First-principles data

the reaction of [Cu(H2O)6]²⁺ with C3H6NO2⁻ in water to give [Cu(C3H6NO2)(H2O)4]⁺ and 2 H2O (ligand, in any protonation state: L-alaninate) was studied in r2SCAN-D4/SMD//B3LYP-D4 with no outer waters (remark: the same calculation in ωB97M-V/SMD missed its lab check; the method's mean absolute error on like measurements is 8.8 log units), where its binding constant expressed as log10 K at 25 °C equals 20.8.
Within LDA, beryllium-doped TiO2 anatase with interstitial hydrogen (1 Be in place of Ti and 2 H_int in 8 formula units) (lowest arrangement found, stress-free) (remark: the same calculation in r2SCAN+rVV10 missed its lab check; the rutile cell is partly reconstructed; these methods wrongly put other TiO2 phases below rutile) is found to have a ΔE vs. rutile of 33.8 meV per formula unit.
Within HSE06 (partly with r2SCAN force constants) + T-matrix and Boltzmann transport, a carbon atom occupying a nitrogen lattice site in cubic BN (F-43m) (charge -1, no free-carrier scattering, 1e20 defects/cm³) (remark: the same calculation in r2SCAN missed its lab check on dopants that give free carriers; the defect's scattering is probably a little low) is found to have a thermal conductivity (lattice part, 200 K) of 1790 W/mK, a thermal conductivity (lattice part, 400 K) of 652 W/mK and a thermal conductivity (lattice part, 600 K) of 458 W/mK.
An O atom (neighbours Ga at 1.86 Å (which has 4 O), Ga at 1.87 Å (4 O), Ga at 2.05 Å (5 O), Zn at 2.17 Å (4 O)) in non-crystalline InGaZnO4 (defect-free, quenched sample 7, 1 eV broadening, energy scale calibrated to ZnO's measured peak) was studied in LAK with a full core hole on r2SCAN geometries (remark: not checked against measurements; a learned potential made the glass), where its O K-edge XAS cross section at the maximum of the sole peak equals 1.15 Mb.
One Ar atom in B- and P-doped silica glass with B:P:Si = 3:2:14 (simulated as Si28B6P4O75) (at one cell's bottleneck, in a ring of 7 Si, 1 B and 8 O atoms, centred 1.64 Å from the nearest atom of the undisturbed glass, closest contact Ar to B 2.52 Å) was studied in rev-vdW-DF2 on r2SCAN+rVV10 geometries (remark: not checked against measurements; the glass is a bond-switching model), where its permeation activation energy E_P (maximum along the most favorable pathway through the glass, measured from the free gas) equals 1.72 eV and its diffusion energy barrier ΔE_diff (top of the easiest pathway through the glass, with the lowest-energy site as zero) equals 1.95 eV.
Within PBE0-D3(BJ)//ωB97X-D3(BJ), dissociative electron ionisation of an isolated HfOBr molecule into HfBr⁺, atomic oxygen and 2 outgoing electrons (remark: not checked against measurements) is found to have a thermodynamic threshold (T = 0 K) of 14.43 eV.
The reaction O-[C5H13O2Si]* + Hf(OtBu)4 → O-Hf(OtBu)3* + [C5H13O2Si]OtBu* (Hf(OtBu)4 = tetrakis(tert-butoxo)hafnium) at a full inhibitor layer of trimethoxy(propyl)silane (bound by Si(nPr)(OMe)3 + H* → SiC5H13O2* + CH4O; 2.5 per nm²) on OH-terminated amorphous HfO2 (6.7 OH nm⁻²) (1.19 nm² cell, gas at 10 Pa) was studied in transition-state theory on r2SCAN+rVV10 (remark: not checked against measurements; a higher saddle may lie on the way; an unconfirmed saddle; crowded by its periodic images; one patch of a glass that a learned potential made; other bonds change too; the product can fall back, so it assumes a further step that takes 1 s; with estimated vibrations), where its log10 of the net rate per site in s⁻¹ at 150 °C, ignoring competing reactions equals -34.3, its log10 of the net rate per site in s⁻¹ at 250 °C, ignoring competing reactions equals -31.5 and its log10 of the net rate per site in s⁻¹ at 350 °C, ignoring competing reactions equals -29.9.
Within DD-r2SCAN, a divacancy (V2) (Va_Si–Va_Si) in Si (in its lowest form at each charge) is found to have a lowest of the three principal elastic dipole components, charge +1, Fermi level pinned to the VBM (positive = lattice dilation) of -33.8 eV, an intermediate principal value of the elastic dipole tensor (positive = expansive) for charge state +1, Fermi level at the VBM of -8.4 eV and a largest principal value of the elastic dipole tensor in charge state +1 with the Fermi level at the VBM (positive for lattice expansion) of -0.2 eV.
AlH2(CH3) on Al-terminated γ-TiAl(110) was studied in rev-vdW-DF2 (remark: this method missed its lab check on binding energies), where its harmonic ΔG_ads at 200 °C, 10 Pa equals -0.74 eV, its harmonic ΔG_ads at 300 °C, 10 Pa equals -0.48 eV and its harmonic ΔG_ads at 400 °C, 10 Pa equals -0.23 eV.
Within r2SCAN+rVV10, Cu on Pd's site in free-standing monolayer PdSe2 (pentagonal) (remark: not checked against measurements) is found to have a formation energy when neutral (from fcc Cu and fcc Pd) of 0.94 eV.
Within r²SCAN, an O atom (bonded to 2 In and 1 Ga; 2.65 Å from the defect) at interstitial H (charge -1; as H on metal; nearest metals In at 1.8 Å, Ga at 1.8 Å, In at 3.1 Å, Ga at 3.1 Å and In at 3.4 Å) in amorphous indium gallium zinc oxide with an atomic ratio of In:Ga:Zn = 3:1:1 (remark: such values missed their lab check; a learned potential made the glass; usually not the lowest form at this charge) is found to have a ¹⁷O NMR quadrupolar coupling parameter C_Q of 4.98 MHz and an EFG asymmetry parameter η of 0.42.
the Ge–Ag pair (neutral atoms, isolated) (lowest electronic state found, positive if the Ag end is positive) was studied in scalar-relativistic r2SCAN, where its dipole at 0.3 Å internuclear separation equals -1.81 D, its dipole at 0.35 Å internuclear separation equals -0.52 D, its dipole at 0.4 Å internuclear separation equals -1.06 D, its dipole at 0.45 Å internuclear separation equals -0.24 D, its dipole at 0.5 Å internuclear separation equals -1.48 D and its dipole at 0.6 Å internuclear separation equals -1.86 D.